First-principles data

Sn5Se2Te3 (space group R-3m, no. 166), uniaxial strain ε = +1.2% along [0001] by r2SCAN -> average Poisson strain -0.387 %
Sn2CaBaO6 (space group P4/mmm, no. 123) by PBEsol (remark: doubtful) -> directionally averaged hole effective mass (harmonic mean) 1.020 m0
T1-phase NbNaO3, under biaxial strain of -4.5% in the (001) plane by PBEsol (remark: doubtful) -> directionally averaged hole effective mass (harmonic mean) 2.151 m0
Sn2CdSSe2 (space group P3m1, no. 156) by LDA -> atomic volume 23 A^3/atom